Computed values

Calculations on FeSi-type RuGe with HSE06 with spin-orbit coupling where it matters, over all directions yield an electron band mass of 2.13 m_0.

With HSE06 with spin-orbit coupling where it matters, over all directions, we obtain for Tl2CdGeTe4 in I-42m an electron band mass of 0.52 m_0.

Calculations on AgInSnSe4 in I-4 with HSE06 with spin-orbit coupling where it matters, over all directions yield an electron band mass of 0.16 m_0.

Calculations on In₂GeTe in I4̄2d (carriers: electrons) with HSE06 with spin-orbit coupling where it matters, over all directions yield an electron band mass of 0.03 m_0.

Calculations on In3GaN4 in Cm with HSE06 with spin-orbit coupling where it matters, over all directions yield an electron band mass of 0.11 m_0.

Calculations on CdGe₂O₅ in P1̄ with r2SCAN+rVV10, without spin-orbit coupling, over all directions yield an electron band mass of 0.27 m_0.

Calculations on Li₂SnGeS₄ in Cm with r2SCAN, without spin-orbit coupling, over all directions yield an electron band mass of 0.61 m_0.

With r2SCAN+rVV10, without spin-orbit coupling, over all directions, we obtain for Bi₂Ge₂Se₅ in P3̄m1 an electron band mass of 0.21 m_0.

With HSE06 with spin-orbit coupling where it matters, over all directions, we obtain for aluminum antimonide (carriers: electrons) an electron band mass of 0.35 m_0. In experiments on AlSb (F-43m), the electron mass is 0.3 m_e (mean value).

With HSE06 with spin-orbit coupling where it matters, over all directions, we obtain for Mg₃MoN₄ in Pmn2₁ an electron band mass of 3.51 m_0.

Calculations on Mg₂Te₃O₈ in C2/c with r2SCAN, without spin-orbit coupling, over all directions yield an electron band mass of 2.17 m_0.